{"formula": "reaction Ni(CH2CHCH2)Cp(g) → Ni(s) + CpH(g) + 1/3 CH3CHCH2(g) + C2H2(g)", "xc": "rev-vdW-DF2", "remark": "this method missed its lab check, putting depositions too far uphill", "ΔE_rxn (electronic) [eV]": 1.64, "thermodynamic driving force as ΔG of reaction at 200 °C, each gas at 1 bar [eV]": 0.51, "thermodynamic driving force as ΔG of reaction at 300 °C, each gas at 1 bar [eV]": 0.30, "thermodynamic driving force as ΔG of reaction at 400 °C, each gas at 1 bar [eV]": 0.09}